Computed values

α-cristobalite SiO<sub>2</sub>(101) slab with 4.9 single Si–OH groups per square nanometer of surface, reaction Zn-O-H* + ZrCl4 → Zn-O-ZrCl3* + HCl (next cycle's ligand exchange; following O-H* + ZnMe2 → O-ZnMe* + CH4 and then O-ZnMe* + H2O → O-Zn(OH)* + CH4; the grafted Zn is bonded to one O and one OH of the surface), 1.63 nm² cell; transition-state theory on rev-vdW-DF2//r2SCAN+rVV10 (remark: r2SCAN+rVV10 missed its lab check on barriers; the products lie above the transition state); log10 surface reaction rate constant (s⁻¹, from the adsorbed state, 100 °C) 0.8; log10 surface reaction rate constant (s⁻¹, from the adsorbed state, 200 °C) 3.4; log10 surface reaction rate constant (s⁻¹, from the adsorbed state, 300 °C) 5.2; log10 surface reaction rate constant (s⁻¹, from the adsorbed state, 400 °C) 6.4